We ran a fit to the RPA's screening (on r2SCAN's bands) on monoclinic P (C2/m) and found that its inverse range of the screening is 1.21 Å⁻¹.
We ran r²SCAN on orthorhombic Pd₉Si₂ (Pnma) and found that its density is 10.52 g/cm³, its energy above competing phases is -9 meV/atom, its cohesive energy is 4.65 eV/atom and its states at Fermi level is 0.42 per eV per atom. In experiments on Pd9Si2 (Pnma), the density is 10.65 g/cm³ (orthorhombic).
When the (101̄0) surface plane of hexagonal Ti₁₀Al₃Sb₃ (P6̄2m) is calculated with r²SCAN, the surface energy is 1.7 J/m².
When rhombohedral Bi₂FeGaO₆ (R3) is calculated with HSE, the formation energy is -1.4 eV per atom.
When K2TeCl6 (P21/c) is calculated with r2SCAN+rVV10, the formation energy is -1.5 eV per atom.
We ran r²SCAN on monoclinic GdAsO₃ (P2₁/c) (remark: the magnetic order is undecided) and found that its magnetic moment is 1.4 μB per atom.
When beta-KSiH₃ is calculated with the RPA on formation and cohesion (on r2SCAN's orbitals), the formation energy by the RPA is -0.17 eV per atom.
When BaYAgSe3 (Cmcm) is calculated with HSE, the calculated band gap is 2.1 eV.